First-principles data

Within r²SCAN, a free-standing (0001) nanofilm (thickness 0.72 nm) of hexagonal TaN [P-6m2] (5 atomic layers, Ta-terminated on both sides, ordered Cl adlayer of 6.7 atoms/nm² on the top surface) (remark: not checked against measurements; the adsorbed atoms are so close that they probably repel and overlap; for the clean film: magnetic here, unlike the bulk, perhaps spuriously; for the clean film: not relaxed again in its lowest spin state) is found to have a [E(slab + n Cl) − E(slab) − (n/2) E(Cl2)]/n without ZPE of -3.49 eV. A free-standing (110) nanofilm (thickness 0.72 nm) of cubic Al3Sc [Pm-3m] (5 atomic layers, Al-terminated on both sides, ordered Cl adlayer of 4.2 atoms/nm² on the top surface) was studied in RPBE on rescaled r²SCAN geometries (remark: not checked against measurements), where its [E(slab + n Cl) − E(slab) − (n/2) E(Cl2)]/n without ZPE equals -2.45 eV. Within r²SCAN, a free-standing (111) nanofilm (thickness 1.07 nm) of cubic NiAl [Pm-3m] (13 atomic layers, Al-terminated on both sides, ordered Cl adlayer of 7.1 atoms/nm² on the top surface) (remark: not checked against measurements) is found to have a [E(slab + n Cl) − E(slab) − (n/2) E(Cl2)]/n without ZPE of -2.47 eV. A free-standing 1.12 nm thick (110) film of Mo [Im-3m] (5 atomic layers, with 7.1 Cl atoms/nm² adsorbed in an ordered layer on the top face) was studied in PBEsol on rescaled r²SCAN geometries (remark: not checked against measurements; the adsorbed atoms are so close that they probably repel and overlap), where its [E(slab + n Cl) − E(slab) − (n/2) E(Cl2)]/n without ZPE equals -2.78 eV. A free-standing 1.23 nm thick (111) film of CoSi2 [Fm-3m] (12 atomic layers, both faces Si-terminated and cut 0.77 Å above the next Co layer, with 8.2 Cl atoms/nm² adsorbed in an ordered layer on the top face) was studied in r²SCAN (remark: not checked against measurements), where its [E(slab + n Cl) − E(slab) − (n/2) E(Cl2)]/n without ZPE equals -1.96 eV. A free-standing (110) nanofilm (thickness 0.7 nm) of cubic Ta [Im-3m] (slab of 3 atomic layers, ordered Cl adlayer (6.5 atoms/nm²) on the top surface) was studied in RPBE on rescaled r²SCAN geometries (remark: not checked against measurements), where its [E(slab + n Cl) − E(slab) − (n/2) E(Cl2)]/n without ZPE equals -2.86 eV.